First-principles data

Formula; System; Method; Remark; Removal energy at the easiest site found, with any ligands taken from the surface [eV]
AlN(10-10), with one OH on each top Al and one H on each top N, after replacing 4.3 OH per nm² by Cl; removal of one surface atom as AlCl3(g), 0.93 nm² supercell; HSE06//r²SCAN+rVV10; "not checked against measurements; an upper bound; the starting surface has a lower form"; 5.95
hydroxylated bixbyite Y2O3(111), with 3.1 bridging OH per nm², after replacing 2.1 OH per nm² by Cl; removal of one surface atom as YCl3(g), 1.94 nm² cell; RPBE//r²SCAN+rVV10; "not checked against measurements; an upper bound"; 9.10
initially clean InP(110) with 2.0 adsorbed HCl molecules per nm²; removal of one surface atom as InCl3(g), 1.47 nm² supercell; rev-vdW-DF2//r²SCAN+rVV10; "not checked against measurements; an upper bound"; 3.44
initially bare Mo(110), after adsorbing 4.8 Br per nm²; removal of one surface atom as MoBr4(g), 0.84 nm² cell; r²SCAN+rVV10; "not checked against measurements; an upper bound"; 10.61